Relaxed structures from a DFT study of these cases:
- an O vacancy with added 2 H near the interface of Al2O3 on GaN(0001)
- an O vacancy near the interface of Al2O3 on GaN(0001)

They can include metastable forms and reference structures, such as a clean host or a free molecule. Learned potentials proposed many of the starting structures, and made any amorphous part.

A periodic cell (Al52Ga75H6N75O78, charge +2), relaxed in r2SCAN:
286
Lattice="11.4785 0 0 -0.4415 11.47 0 -0.3313 -0.3754 23.6772" pbc="T T T"
N 7.852 5.499 0.038
N 0.791 10.084 0.034
N 8.734 2.458 0.111
N 2.522 4.013 0.075
N 10.944 4.789 0.136
N 6.534 0.173 0.229
N 0.331 1.69 0.19
N 4.74 6.268 0.169
N 6.953 8.554 0.151
N 3.893 9.361 0.197
N 1.676 7.063 0.258
N 10.036 7.834 0.304
N 9.152 10.888 0.296
Ga 5.156 1.486 0.671
Ga 2.152 2.201 0.698
Ga 7.35 3.739 0.677
Ga 2.537 10.63 0.748
Ga 10.468 3.008 0.772
Ga 4.307 4.47 0.753
Ga 1.218 5.245 0.807
Ga 9.565 6.005 0.813
Ga 6.548 6.75 0.775
Ga 3.471 7.569 0.829
Ga 0.336 8.357 0.84
Ga 5.662 9.831 0.826
Ga 10.965 11.339 0.799
Ga 8.294 0.734 0.853
Ga 8.674 9.084 0.894
N 5.183 1.448 2.66
N 2.11 2.209 2.668
N 10.499 2.976 2.722
N 7.392 3.734 2.675
N 4.306 4.494 2.713
N 1.226 5.267 2.749
N 6.527 6.789 2.733
N 2.538 10.628 2.71
N 10.955 11.379 2.741
N 8.285 0.698 2.778
N 9.608 6.019 2.761
N 3.434 7.564 2.764
N 0.352 8.333 2.776
N 8.719 9.092 2.815
N 5.646 9.859 2.762
Ga 3.43 0.945 3.334
Ga 5.638 3.22 3.331
Ga 6.505 0.19 3.361
Ga 0.353 1.705 3.352
Ga 8.725 2.491 3.367
Ga 2.548 3.981 3.357
Ga 10.939 4.752 3.384
Ga 7.836 5.502 3.362
Ga 4.762 6.274 3.359
Ga 1.67 7.046 3.397
Ga 10.056 7.806 3.392
Ga 6.952 8.57 3.402
Ga 3.868 9.36 3.365
Ga 0.794 10.116 3.4
Ga 9.177 10.889 3.388
N 6.518 0.186 5.314
N 3.425 0.946 5.298
N 0.349 1.703 5.314
N 8.741 2.478 5.327
N 5.643 3.231 5.297
N 2.543 3.989 5.32
N 10.944 4.752 5.342
N 7.848 5.52 5.318
N 4.763 6.291 5.318
N 6.967 8.588 5.348
N 3.869 9.358 5.319
N 9.184 10.885 5.338
N 1.666 7.045 5.353
N 10.064 7.809 5.351
N 0.785 10.109 5.352
Ga 8.291 0.687 5.944
Ga 5.188 1.453 5.936
Ga 7.406 3.741 5.947
Ga 4.315 4.503 5.928
Ga 3.44 7.57 5.941
Ga 5.637 9.872 5.943
Ga 11.387 -0.071 5.967
Ga 2.105 2.209 5.965
Ga 10.509 2.969 5.974
Ga 1.225 5.258 5.978
Ga 9.611 6.02 5.958
Ga 6.533 6.798 5.951
Ga 0.347 8.323 5.979
Ga 8.743 9.099 5.958
Ga 2.554 10.637 5.95
N -0.078 -0.075 7.928
N 8.303 0.675 7.901
N 5.182 1.454 7.891
N 2.099 2.212 7.936
N 10.521 2.964 7.946
N 7.413 3.744 7.905
N 4.312 4.517 7.885
N 9.611 6.015 7.921
N 6.55 6.819 7.906
N 3.442 7.578 7.903
N 8.764 9.101 7.919
N 5.639 9.881 7.895
N 2.551 10.642 7.906
N 1.22 5.258 7.96
N 0.354 8.317 7.964
Ga 6.527 0.199 8.517
Ga 8.738 2.457 8.526
Ga 5.637 3.237 8.49
Ga 4.781 6.303 8.49
Ga 1.703 7.036 8.531
Ga 10.043 7.787 8.535
Ga 6.98 8.625 8.508
Ga 3.875 9.373 8.521
Ga 0.801 10.127 8.535
Ga 3.427 0.947 8.557
Ga 0.352 1.683 8.614
Ga 2.569 3.985 8.554
Ga 10.916 4.753 8.588
Ga 7.846 5.526 8.555
Ga 9.198 10.89 8.559
N 5.629 3.249 10.435
N 4.797 6.329 10.43
N 6.516 0.24 10.465
N 3.406 0.948 10.526
N 8.737 2.457 10.469
N 2.594 3.994 10.532
N 7.823 5.533 10.531
N 10.06 7.754 10.534
N 7.002 8.683 10.454
N 3.866 9.393 10.471
N 0.813 10.082 10.522
N 9.23 10.894 10.517
N 0.351 1.644 10.624
N 10.893 4.751 10.579
N 1.722 7.029 10.566
Ga 0.357 8.287 10.89
Ga 7.391 3.717 11.048
Ga 5.181 1.496 11.072
Ga 10.468 2.926 11.124
Ga 4.38 4.56 11.05
Ga 1.225 5.229 11.091
Ga 6.539 6.884 11.065
Ga 3.514 7.612 11.078
Ga 8.782 9.133 11.091
Ga 5.642 9.941 11.063
Ga 8.29 0.678 11.163
Ga 2.118 2.224 11.206
Ga 2.553 10.632 11.17
Ga -0.073 -0.175 11.282
Ga 9.546 6.004 11.28
H 8.319 0.602 12.698
O 6.648 7.453 12.83
O 7.28 3.302 12.864
O 4.814 4.697 12.912
O 1.109 5.01 12.919
O 3.958 7.567 12.881
O 9.154 8.982 12.933
O 5.31 10.105 12.899
O 4.95 1.638 12.962
O 1.828 2.414 13.07
O 10.356 2.93 13.064
O 9.049 6.15 13.134
O -0.24 10.7 13.092
O 2.558 10.873 13.055
H 0.424 7.604 13.466
Al 4.648 -0.1 13.713
Al 5.602 3.2 13.745
Al 8.203 7.702 13.683
Al 0.44 3.55 13.779
Al 5.382 8.465 13.759
Al 8.694 2.857 13.867
Al 4.178 6.083 13.851
Al 10.476 9.368 14.178
Al 0.914 6.217 14.251
Al 1.143 11.187 14.277
Al 2.741 2.43 14.611
H 3.257 9.012 14.605
O 2.645 6.086 14.726
O 8.621 1.312 14.77
O -0.393 5.031 14.784
Al 9.315 5.694 14.899
O 6.954 8.718 14.864
O 4.127 3.484 14.983
O 5.156 6.931 15.019
O 4.071 9.403 14.964
O 5.567 0.362 15.129
O 9.636 7.66 15.083
O 0.41 0.784 15.206
O 3.073 0.756 15.16
O 6.61 2.935 15.245
O 8.88 3.996 15.153
O 0.706 9.634 15.184
O 9.41 10.312 15.296
Al 10.125 0.571 15.411
O 1.298 3.16 15.387
Al 7.023 1.169 15.668
O 7.547 5.965 15.68
Al 7.924 9.695 16.01
Al 6.524 7.354 16.127
Al 7.426 4.217 16.286
O 0.798 6.471 16.341
Al 2.534 6.469 16.446
Al 4.494 0.838 16.54
Al -0.147 5.011 16.576
Al 0.603 1.992 16.694
Al 4.34 3.917 16.719
O 7.26 11.14 16.657
O 2.571 8.203 16.806
Al 4.05 9.169 16.766
O 10.299 1.523 16.858
O 9.795 5.834 16.942
Al 0.97 9.12 16.862
Al 9.601 7.605 17.005
O 7.96 8.282 17.079
O 6.122 1.47 17.269
O 3.77 2.349 17.295
O 5.326 8.065 17.344
O 5.902 4.517 17.354
O 3.213 5.177 17.4
O 10.786 8.858 17.415
O 3.966 10.764 17.487
O 0.047 3.591 17.553
O 8.501 3.851 17.76
O 1.492 1.366 18.114
Al 9.52 2.482 18.087
Al 7.117 0.416 18.167
O 1.544 9.851 18.44
Al 9.046 5.376 18.701
O 8.479 1.223 18.823
Al 3.314 2.328 19.017
O 9.67 7.23 18.981
Al 5.071 7.675 19.08
Al 10.255 9.301 19.105
Al 1.523 -0.03 19.208
Al 5.879 4.642 19.2
O 1.614 6.639 19.318
O 8.666 10.127 19.325
O 5.888 10.8 19.294
O -0.642 11.014 19.285
Al 0.303 3.494 19.422
O 2.131 3.673 19.367
Al 2.907 5.321 19.366
O 4.626 6.011 19.387
O 3.725 8.809 19.362
Al 4.082 10.655 19.41
O 10.572 2.204 19.515
O 10.679 4.974 19.456
O 3.384 0.599 19.608
Al 1.918 8.441 19.626
Al 9.867 0.504 19.7
O 4.81 3.27 19.666
O 7.519 5.216 19.697
Al -0.239 6.674 19.837
O 6.5 8.097 19.931
Al 7.112 9.69 19.879
O 0.098 8.499 20.063
O 1.57 -0.299 21.127
O 6.726 2.082 21.335
O 0.523 3.652 21.318
O 3.014 5.174 21.284
O 3.949 10.6 21.328
O 9.326 0.625 21.424
O 2.03 8.618 21.444
O 3.389 2.294 21.534
O 5.786 4.779 21.519
Al 5.239 2.939 21.571
O 8.95 3.861 21.579
O 10.769 6.328 21.568
O 7.245 9.755 21.641
Al 3.145 0.458 21.688
Al 7.588 5.134 21.66
O 8.011 6.922 21.724
O 4.816 7.645 21.72
O 10.019 9.261 21.735
Al 0.466 9.58 21.771
Al 8.339 2.132 21.904
Al 2.226 3.661 21.866
Al 10.589 4.527 21.941
Al 6.624 8.07 21.898
Al 4.46 5.901 21.99
Al 3.64 8.988 22.031
Al 9.611 7.531 22.162
Al 8.763 10.477 22.161
H -0.026 1.293 22.846
H 6.243 -0.231 22.885
H 1.343 6.714 22.915
N 3.085 0.514 23.648
N 5.254 2.868 23.643

A periodic cell (Al52Ga75H6N75O78), relaxed in r2SCAN:
286
Lattice="11.4785 0 0 -0.4415 11.47 0 -0.3313 -0.3754 23.6772" pbc="T T T"
N 7.852 5.49 0.036
N 0.792 10.077 0.02
N 8.734 2.448 0.099
N 2.522 4.002 0.084
N 10.942 4.785 0.13
N 6.954 8.546 0.148
N 6.531 0.167 0.221
N 0.33 1.685 0.182
N 4.741 6.259 0.156
N 1.676 7.057 0.248
N 3.895 9.353 0.188
N 10.035 7.826 0.295
N 9.15 10.878 0.287
Ga 5.15 1.478 0.669
Ga 2.152 2.19 0.7
Ga 7.348 3.73 0.67
Ga 2.536 10.621 0.742
Ga 8.293 0.727 0.843
Ga 10.466 3.005 0.766
Ga 4.306 4.466 0.753
Ga 1.215 5.24 0.804
Ga 9.564 6 0.81
Ga 6.545 6.744 0.773
Ga 3.472 7.562 0.82
Ga 0.335 8.353 0.832
Ga 5.66 9.824 0.822
Ga 10.965 11.333 0.788
Ga 8.675 9.076 0.889
N 5.174 1.455 2.654
N 2.103 2.215 2.666
N 10.492 2.984 2.713
N 7.383 3.739 2.667
N 4.297 4.502 2.71
N 1.217 5.275 2.74
N 6.516 6.795 2.728
N 2.531 10.633 2.701
N 10.947 11.387 2.727
N 8.277 0.704 2.767
N 9.6 6.024 2.753
N 3.426 7.569 2.751
N 0.344 8.341 2.763
N 8.711 9.098 2.805
N 5.637 9.865 2.754
Ga 3.421 0.949 3.337
Ga 5.628 3.229 3.332
Ga 6.496 0.197 3.358
Ga 0.344 1.712 3.352
Ga 8.716 2.498 3.363
Ga 2.538 3.991 3.362
Ga 10.933 4.762 3.387
Ga 7.827 5.51 3.362
Ga 4.75 6.284 3.366
Ga 1.662 7.055 3.397
Ga 10.049 7.814 3.391
Ga 6.944 8.578 3.402
Ga 3.857 9.365 3.367
Ga 0.785 10.124 3.397
Ga 9.17 10.896 3.384
N 6.502 0.205 5.305
N 3.409 0.965 5.293
N 0.336 1.725 5.305
N 8.727 2.498 5.315
N 5.625 3.252 5.291
N 2.526 4.016 5.318
N 10.934 4.777 5.336
N 7.833 5.541 5.31
N 4.74 6.314 5.317
N 1.65 7.066 5.338
N 10.05 7.83 5.334
N 6.95 8.607 5.338
N 3.849 9.374 5.314
N 0.771 10.131 5.335
N 9.171 10.906 5.325
Ga 8.277 0.707 5.941
Ga 5.171 1.473 5.939
Ga 7.391 3.763 5.946
Ga 4.296 4.526 5.94
Ga 5.616 9.889 5.944
Ga 11.376 -0.053 5.972
Ga 2.091 2.236 5.968
Ga 10.496 2.996 5.974
Ga 1.212 5.293 6.002
Ga 9.599 6.047 5.967
Ga 6.512 6.818 5.953
Ga 3.41 7.59 5.968
Ga 0.332 8.345 5.989
Ga 8.732 9.117 5.961
Ga 2.533 10.655 5.963
N -0.095 -0.039 7.915
N 8.279 0.711 7.888
N 5.162 1.486 7.886
N 2.085 2.258 7.927
N 10.502 3.004 7.933
N 7.392 3.774 7.893
N 4.29 4.549 7.889
N 9.594 6.051 7.911
N 6.518 6.846 7.896
N 3.396 7.608 7.917
N 0.33 8.357 7.929
N 8.744 9.134 7.902
N 5.61 9.909 7.885
N 2.526 10.672 7.904
N 1.202 5.313 7.971
Ga 6.505 0.225 8.513
Ga 8.721 2.492 8.521
Ga 5.617 3.271 8.495
Ga 7.828 5.562 8.547
Ga 4.743 6.344 8.507
Ga 6.961 8.654 8.498
Ga 3.843 9.399 8.536
Ga 9.181 10.923 8.546
Ga 3.399 0.977 8.561
Ga 0.337 1.723 8.601
Ga 2.54 4.036 8.576
Ga 10.902 4.797 8.595
Ga 1.636 7.113 8.642
Ga 10.051 7.831 8.582
Ga 0.768 10.135 8.588
N 5.615 3.285 10.436
N 4.761 6.369 10.441
N 6.958 8.716 10.429
N 6.494 0.266 10.454
N 3.392 1.002 10.522
N 8.72 2.499 10.457
N 7.789 5.56 10.507
N 10.016 7.804 10.5
N 3.834 9.423 10.481
N 0.78 10.149 10.505
N 9.204 10.947 10.494
N 0.34 1.735 10.59
N 2.568 4.051 10.552
N 10.878 4.801 10.578
N 1.643 7.119 10.62
Ga 6.513 6.918 11.048
Ga 8.759 9.156 11.037
Ga 8.274 0.711 11.144
Ga 5.167 1.528 11.06
Ga 10.453 2.988 11.112
Ga 7.38 3.758 11.05
Ga 4.363 4.598 11.061
Ga 1.201 5.324 11.128
Ga 3.436 7.639 11.108
Ga 5.61 9.96 11.05
Ga 2.496 10.669 11.148
Ga -0.068 -0.088 11.213
Ga 2.103 2.277 11.21
Ga 9.527 6.082 11.225
Ga 0.252 8.412 11.512
H 8.27 0.676 12.68
O 6.635 7.454 12.818
O 7.297 3.326 12.868
O 4.819 4.688 12.925
O 3.93 7.543 12.908
O 9.013 9.088 12.899
O 5.31 10.097 12.892
O 4.992 1.648 12.956
O 1.108 5.028 12.961
O 2.58 10.945 13.03
O 1.841 2.44 13.102
O 10.361 2.942 13.053
O 9.013 6.136 13.076
O -0.282 11.065 13.08
Al 8.212 7.717 13.647
Al 4.675 -0.083 13.676
Al 5.633 3.199 13.752
Al 0.434 3.551 13.791
Al 5.373 8.454 13.757
Al 10.613 9.464 13.776
Al 8.708 2.83 13.858
Al 4.19 6.068 13.881
H 0.664 7.609 14.206
Al 1.639 -0.167 14.258
Al 0.991 6.119 14.404
Al 2.756 2.483 14.646
H 3.218 9.03 14.589
O 8.681 1.279 14.754
O 11.063 4.99 14.816
Al 9.281 5.666 14.83
O 2.731 5.919 14.845
O 6.959 8.708 14.86
O 4.183 3.473 15.014
O 5.183 6.94 15.015
O 4.051 9.38 14.952
O 5.605 0.317 15.105
O 9.507 7.508 15.068
O 0.466 0.843 15.241
O 3.118 0.809 15.157
O 6.649 2.883 15.246
O 8.888 3.966 15.156
O 0.853 9.78 15.157
O 9.532 10.234 15.181
Al 10.193 0.501 15.367
O 1.31 3.194 15.443
Al 7.073 1.115 15.638
O 7.51 5.891 15.742
Al 8.032 9.658 15.924
Al 6.557 7.346 16.117
Al 7.453 4.162 16.317
Al 4.533 0.802 16.512
O 0.863 6.232 16.536
Al 2.566 6.379 16.535
Al -0.208 4.897 16.599
O 7.351 11.094 16.608
Al 0.603 1.945 16.713
Al 4.045 9.116 16.737
Al 4.391 3.871 16.751
O 2.564 8.139 16.81
Al 1 9.15 16.787
O 10.311 1.379 16.887
Al 9.614 7.554 16.919
O 9.79 5.79 17.017
O 8 8.288 17.071
O 6.166 1.394 17.246
O 3.813 2.301 17.304
O 5.334 8.03 17.346
O 5.94 4.437 17.405
O 10.834 8.778 17.359
O 3.299 5.118 17.492
O 3.979 10.72 17.465
O -0.071 3.474 17.591
O 8.528 3.784 17.786
Al 7.182 0.344 18.121
O 1.527 1.362 18.147
Al 9.582 2.428 18.08
O 1.566 9.83 18.415
Al 9.062 5.342 18.707
O 8.5 1.178 18.825
Al 3.276 2.282 18.991
O 9.699 7.231 19.028
Al 5.084 7.649 19.075
Al 10.264 9.216 19.052
Al 1.53 -0.073 19.2
Al 5.889 4.609 19.228
O -0.628 10.951 19.248
O 8.69 10.081 19.326
O 5.917 10.752 19.258
O 2.108 3.641 19.375
Al 2.933 5.272 19.389
O 4.652 5.995 19.447
O 1.651 6.607 19.363
O 3.743 8.787 19.368
Al 4.106 10.629 19.38
Al 0.291 3.443 19.459
O 10.69 4.937 19.501
O 3.405 0.566 19.612
O 10.589 2.134 19.56
Al 1.935 8.418 19.604
Al 9.88 0.438 19.688
O 4.779 3.256 19.685
O 7.536 5.189 19.71
Al -0.21 6.65 19.838
O 6.512 8.059 19.934
Al 7.132 9.646 19.862
O 0.125 8.485 20.058
O 1.573 -0.318 21.115
O 6.724 2.064 21.337
O 0.525 3.612 21.347
O 3.026 5.129 21.3
O 3.974 10.584 21.323
O 9.327 0.589 21.418
O 2.045 8.609 21.436
O 3.384 2.263 21.549
O 5.8 4.752 21.522
Al 5.231 2.916 21.566
O 8.956 3.839 21.583
O 10.795 6.317 21.579
O 7.251 9.73 21.629
Al 3.155 0.431 21.671
Al 7.598 5.113 21.659
O 8.019 6.901 21.729
O 4.826 7.631 21.729
O 10.03 9.239 21.738
Al 0.472 9.556 21.748
Al 8.346 2.106 21.886
Al 2.229 3.628 21.88
Al 10.594 4.516 21.932
Al 6.63 8.05 21.895
Al 4.473 5.883 21.973
Al 3.652 8.975 22.02
Al 9.622 7.514 22.15
Al 8.768 10.449 22.153
H -0.025 1.294 22.838
H 6.235 -0.236 22.877
H 1.341 6.706 22.906
N 3.083 0.5 23.641
N 5.25 2.859 23.641

A periodic cell (Al52Ga75H6N75O78, charge +1, net moment 1 μB), relaxed in r2SCAN:
286
Lattice="11.4785 0 0 -0.4415 11.47 0 -0.3313 -0.3754 23.6772" pbc="T T T"
N 7.858 5.501 0.037
N 0.795 10.093 0.036
N 8.736 2.462 0.111
N 2.523 4.009 0.078
N 10.951 4.79 0.14
N 6.537 0.176 0.232
N 0.334 1.693 0.193
N 4.75 6.268 0.165
N 6.96 8.559 0.152
N 3.902 9.366 0.193
N 1.683 7.065 0.252
N 10.045 7.836 0.288
N 9.156 10.894 0.289
Ga 5.159 1.489 0.678
Ga 2.157 2.199 0.704
Ga 7.352 3.742 0.681
Ga 10.47 3.009 0.777
Ga 4.311 4.471 0.75
Ga 1.227 5.246 0.808
Ga 9.57 6.011 0.81
Ga 6.553 6.755 0.777
Ga 3.481 7.573 0.822
Ga 0.342 8.361 0.834
Ga 5.667 9.833 0.83
Ga 2.544 10.631 0.751
Ga 10.967 11.343 0.802
Ga 8.296 0.736 0.853
Ga 8.683 9.088 0.887
N 5.182 1.451 2.666
N 2.109 2.21 2.673
N 10.495 2.978 2.725
N 7.391 3.737 2.679
N 4.304 4.497 2.714
N 1.225 5.269 2.747
N 6.526 6.794 2.735
N 2.538 10.629 2.713
N 10.95 11.383 2.742
N 8.281 0.701 2.778
N 9.605 6.023 2.756
N 3.435 7.567 2.758
N 0.35 8.337 2.767
N 8.718 9.097 2.808
N 5.645 9.862 2.764
Ga 3.429 0.946 3.342
Ga 5.636 3.223 3.338
Ga 6.502 0.192 3.37
Ga 0.35 1.707 3.358
Ga 8.719 2.491 3.376
Ga 2.547 3.983 3.362
Ga 10.936 4.757 3.384
Ga 7.834 5.506 3.367
Ga 4.759 6.278 3.363
Ga 1.669 7.051 3.393
Ga 10.053 7.811 3.39
Ga 6.95 8.575 3.409
Ga 3.868 9.363 3.373
Ga 0.792 10.119 3.4
Ga 9.171 10.892 3.394
N 6.508 0.188 5.322
N 3.42 0.948 5.303
N 0.341 1.707 5.316
N 8.729 2.477 5.335
N 5.636 3.232 5.303
N 2.537 3.991 5.323
N 10.934 4.757 5.337
N 7.84 5.523 5.321
N 4.754 6.295 5.32
N 1.658 7.048 5.342
N 10.053 7.814 5.34
N 3.864 9.362 5.326
N 0.777 10.115 5.343
N 9.169 10.89 5.341
N 6.956 8.595 5.353
Ga 4.309 4.506 5.935
Ga 3.425 7.574 5.95
Ga 11.376 -0.072 5.971
Ga 8.275 0.688 5.968
Ga 5.181 1.454 5.952
Ga 2.099 2.21 5.972
Ga 10.499 2.974 5.975
Ga 7.397 3.745 5.959
Ga 1.216 5.264 5.979
Ga 9.605 6.029 5.965
Ga 6.524 6.803 5.956
Ga 0.336 8.328 5.977
Ga 8.735 9.101 5.97
Ga 5.628 9.879 5.967
Ga 2.542 10.639 5.96
N -0.101 -0.078 7.92
N 8.27 0.677 7.929
N 5.169 1.458 7.906
N 2.091 2.211 7.94
N 10.504 2.968 7.938
N 7.4 3.748 7.917
N 4.308 4.521 7.89
N 9.601 6.024 7.918
N 6.535 6.824 7.909
N 3.416 7.581 7.906
N 0.336 8.325 7.93
N 8.749 9.103 7.92
N 5.624 9.894 7.925
N 2.535 10.643 7.909
N 1.204 5.262 7.951
Ga 8.728 2.458 8.537
Ga 5.625 3.235 8.513
Ga 2.557 3.994 8.546
Ga 4.763 6.314 8.487
Ga 6.971 8.628 8.526
Ga 3.853 9.374 8.53
Ga 6.494 0.214 8.585
Ga 3.418 0.94 8.574
Ga 0.331 1.679 8.599
Ga 10.901 4.759 8.584
Ga 7.839 5.537 8.559
Ga 1.654 7.056 8.555
Ga 10.051 7.799 8.568
Ga 0.777 10.114 8.559
Ga 9.179 10.888 8.569
N 4.777 6.347 10.431
N 3.397 0.936 10.544
N 8.731 2.456 10.479
N 5.62 3.25 10.457
N 2.591 3.993 10.518
N 7.809 5.536 10.534
N 1.673 7.024 10.542
N 10.04 7.764 10.515
N 6.979 8.678 10.468
N 3.839 9.374 10.489
N 0.791 10.103 10.495
N 9.195 10.897 10.523
N 6.452 0.266 10.564
N 0.321 1.653 10.588
N 10.877 4.753 10.577
Ga 7.392 3.721 11.037
Ga 3.446 7.58 11.001
Ga 2.091 2.214 11.145
Ga 10.468 2.935 11.128
Ga 4.372 4.573 11.053
Ga 1.213 5.229 11.062
Ga 6.52 6.878 11.078
Ga 8.775 9.118 11.092
Ga 5.617 9.92 11.086
Ga 8.271 0.678 11.187
Ga 5.096 1.548 11.209
Ga 0.327 8.325 11.231
Ga 2.512 10.619 11.175
Ga -0.085 -0.174 11.259
Ga 9.542 6.035 11.264
H 8.337 0.629 12.724
O 7.333 3.306 12.865
O 4.927 4.838 12.85
O 1.16 4.921 12.906
O 6.596 7.381 12.856
O 9.094 8.969 12.945
O 5.295 9.923 12.907
O 4.613 2.103 13.049
O 1.825 2.312 12.992
O 3.765 7.441 12.961
O 10.417 2.931 13.081
O 9.079 6.131 13.146
O -0.288 10.767 13.088
O 2.546 10.766 13.076
H 3.054 7.911 13.427
H 0.454 7.559 13.638
Al 5.69 3.379 13.719
Al 8.177 7.657 13.691
Al 0.56 3.429 13.794
Al 8.764 2.867 13.861
Al 5.377 8.344 13.879
Al 4.127 10.825 13.982
Al 4.116 5.749 14.143
Al 10.468 9.373 14.134
Al 0.906 6.133 14.163
Al 3.039 2.376 14.328
Al 1.124 11.183 14.264
O 8.641 1.338 14.783
O -0.305 5.043 14.904
Al 9.35 5.7 14.929
O 2.524 6.118 14.873
O 6.974 8.624 14.884
O 5.561 0.429 14.977
O 4.14 3.91 14.954
O 4.216 9.341 14.99
O 3.115 0.717 15.142
O 5.134 6.834 15.061
O 9.636 7.646 15.102
O 0.423 0.794 15.182
O 8.908 3.996 15.154
O 0.662 9.641 15.178
O 6.574 2.977 15.251
O 1.529 3.073 15.296
O 9.399 10.309 15.271
Al 10.146 0.561 15.409
Al 7.014 1.17 15.597
O 7.537 5.94 15.652
Al 7.936 9.649 15.992
Al 6.524 7.304 16.172
Al 7.444 4.217 16.291
Al 4.51 0.83 16.481
Al 0.718 2.009 16.611
Al 2.416 6.501 16.596
O 7.229 11.097 16.589
Al 4.351 4.011 16.744
Al -0.176 5.065 16.702
Al 4.063 9.148 16.705
O 10.369 1.52 16.843
O 0.71 6.538 16.803
O 2.563 8.232 16.844
O 9.711 5.824 16.943
Al 0.95 9.111 16.855
Al 9.619 7.611 17.028
O 7.961 8.264 17.106
O 6.135 1.44 17.205
O 3.823 2.392 17.2
O 5.928 4.56 17.387
O 5.318 8.032 17.363
O 10.748 8.927 17.416
O 0.137 3.569 17.502
O 3.223 5.222 17.478
O 3.985 10.759 17.452
O 8.511 3.824 17.764
Al 9.538 2.453 18.044
Al 7.129 0.381 18.101
O 1.574 1.389 18.096
O 1.541 9.862 18.446
Al 9.049 5.37 18.699
O 8.494 1.187 18.763
Al 3.286 2.311 18.909
O 9.696 7.225 18.98
Al 5.071 7.681 19.094
Al 10.277 9.33 19.109
Al 1.547 -0.018 19.2
Al 5.887 4.645 19.231
O 5.905 10.801 19.268
O -0.623 11.046 19.292
Al 0.324 3.484 19.388
O 2.147 3.661 19.379
O 10.726 4.978 19.375
Al 2.932 5.312 19.41
O 1.669 6.646 19.421
O 3.738 8.825 19.397
O 8.686 10.135 19.35
Al 4.096 10.662 19.378
O 10.57 2.215 19.491
O 4.648 6.02 19.453
O 3.412 0.612 19.59
O 4.794 3.268 19.642
Al 1.935 8.456 19.635
Al 9.87 0.513 19.691
O 7.539 5.211 19.709
Al -0.203 6.674 19.81
O 6.506 8.106 19.94
Al 7.121 9.697 19.876
O 0.11 8.507 20.06
O 1.588 -0.279 21.126
O 6.732 2.089 21.328
O 0.527 3.646 21.307
O 3.034 5.146 21.312
O 3.972 10.62 21.326
O 9.329 0.638 21.415
O 5.802 4.766 21.512
O 10.766 6.309 21.538
O 2.036 8.649 21.457
O 3.412 2.287 21.568
Al 5.233 2.93 21.555
O 8.966 3.861 21.579
O 7.249 9.766 21.642
Al 3.166 0.464 21.689
Al 7.602 5.134 21.661
O 8.018 6.926 21.726
O 4.826 7.651 21.734
O 10.032 9.268 21.734
Al 0.479 9.599 21.771
Al 8.342 2.138 21.905
Al 2.232 3.641 21.865
Al 10.603 4.518 21.95
Al 6.632 8.078 21.898
Al 4.479 5.901 21.982
Al 3.655 9.005 22.022
Al 9.626 7.529 22.142
Al 8.771 10.485 22.151
H -0.022 1.298 22.849
H 6.241 -0.228 22.888
H 1.353 6.713 22.909
N 5.262 2.868 23.648
N 3.09 0.513 23.656
